{"compound": "Al1 As1 In4 Sb4", "space_group": "P4mm", "method": "PET-OMAD-S (machine-learned potential)", "lowest optical phonon at the zone centre (negative if imaginary) [cm⁻¹]": -25.38}
{"compound": "Al1 P2 Sc1", "space_group": "P3m1", "method": "PET-OMAD-S (machine-learned potential)", "lowest optical phonon at the zone centre (negative if imaginary) [cm⁻¹]": 63.03}
{"compound": "Cl6 In1 K2 Li1", "space_group": "P4/mmm", "method": "PET-OMat-S (machine-learned potential)", "lowest optical phonon at the zone centre (negative if imaginary) [cm⁻¹]": -29.89}
{"compound": "ordered Hf0.5Zr0.5S2", "space_group": "P-4m2", "method": "DFT (PBEsol)", "lowest optical phonon at the zone centre (negative if imaginary) [cm⁻¹]": -62.24}
{"compound": "beta′-AuZn", "system": "(001) biaxial strain, ε = +1%", "method": "DFT (PBEsol)", "lowest optical phonon at the zone centre (negative if imaginary) [cm⁻¹]": 138.7}
{"compound": "ordered Ta0.6Nb0.4C", "space_group": "C2/m", "method": "PET-OMat-S (machine-learned potential)", "lowest optical phonon at the zone centre (negative if imaginary) [cm⁻¹]": 104.0}
{"compound": "O6 Ti1 Zr2", "space_group": "Immm", "system": "at p = 6 GPa", "method": "rigid-ion Morse (force field)", "lowest optical phonon at the zone centre (negative if imaginary) [cm⁻¹]": 60.42}
{"compound": "RbKS3", "space_group": "Cmc21", "system": "+3% uniaxial strain along [001], other dimensions held", "method": "DFT (PBEsol)", "lowest optical phonon at the zone centre (negative if imaginary) [cm⁻¹]": 48.86, "mean electronic relative permittivity": 4.069, "long-wavelength refractive index (mean over directions)": 2.017}
{"compound": "Ge2 Na1 Zn2", "space_group": "I4/mmm", "method": "DFT (r2SCAN)", "lowest optical phonon at the zone centre (negative if imaginary) [cm⁻¹]": 55.12}
{"compound": "Al1 C2 Hf1", "space_group": "P4/mmm", "method": "PET-OMat-S (machine-learned potential)", "lowest optical phonon at the zone centre (negative if imaginary) [cm⁻¹]": 189.4}
{"compound": "Al1 As6 Ga4 In1", "space_group": "P3m1", "method": "PET-MAD-S 1.6 (machine-learned potential)", "lowest optical phonon at the zone centre (negative if imaginary) [cm⁻¹]": 34.40}
{"compound": "delta1-molybdenum mononitride", "system": "(0001) biaxial strain, ε = -3%", "method": "DFT (PBEsol)", "lowest optical phonon at the zone centre (negative if imaginary) [cm⁻¹]": 537.5}
{"compound": "Ga1 In1 Se1 Te1", "space_group": "R3m", "method": "PBE+D3(BJ)", "lowest optical phonon at the zone centre (negative if imaginary) [cm⁻¹]": 40.96}
{"compound": "Hf1 N1 Si1 Ti1", "space_group": "R3m", "method": "PET-MAD-S 1.6 (machine-learned potential)", "lowest optical phonon at the zone centre (negative if imaginary) [cm⁻¹]": 155.7}
{"compound": "ordered CdSe0.5Te0.5", "space_group": "R3m", "method": "optB88-vdW", "lowest optical phonon at the zone centre (negative if imaginary) [cm⁻¹]": 25.26}
{"compound": "Bi1 Mg1", "space_group": "P-6m2", "system": "(0001) biaxial strain, ε = -1%", "method": "DFT (PBEsol)", "lowest optical phonon at the zone centre (negative if imaginary) [cm⁻¹]": 109.5}
{"compound": "Cd2 Hg2 O3 Se1", "space_group": "P4/mmm", "method": "MACE-MPA-0 (machine-learned potential)", "lowest optical phonon at the zone centre (negative if imaginary) [cm⁻¹]": -132.0}
{"compound": "Al2 N1 P1", "space_group": "P3m1", "system": "+1.2% [1-100] uniaxial strain", "method": "DFT (PBE)", "remark": "doubtful: the k-mesh, or the interpolation on it, may be too coarse", "lowest optical phonon at the zone centre (negative if imaginary) [cm⁻¹]": 146.9}
{"compound": "ordered In0.75Ga0.25P", "space_group": "I-43m", "method": "DFT (PBE)", "lowest optical phonon at the zone centre (negative if imaginary) [cm⁻¹]": 23.47}
{"compound": "Al1 As1 In1 P1", "space_group": "R3m", "system": "same cell size and shape as InGaPAs", "method": "GFN1-xTB (tight binding)", "lowest optical phonon at the zone centre (negative if imaginary) [cm⁻¹]": 29.17}
{"compound": "ordered AlSe0.5S0.5", "space_group": "R3m", "system": "same cell size and shape as Ga2SeS", "method": "PBE+D3(BJ)", "lowest optical phonon at the zone centre (negative if imaginary) [cm⁻¹]": 75.44}
{"compound": "ordered Hf0.5Zr0.5C", "space_group": "P4/mmm", "system": "-1.5% [100] uniaxial strain", "method": "DFT-LDA", "lowest optical phonon at the zone centre (negative if imaginary) [cm⁻¹]": 188.0}
{"compound": "quartz (silica)", "space_group": "P3121", "method": "Vashishta (force field)", "lowest optical phonon at the zone centre (negative if imaginary) [cm⁻¹]": 114.1}
{"compound": "In4 N1 P2 Sb1", "space_group": "P-4m2", "method": "DFT (PBE)", "lowest optical phonon at the zone centre (negative if imaginary) [cm⁻¹]": 37.20}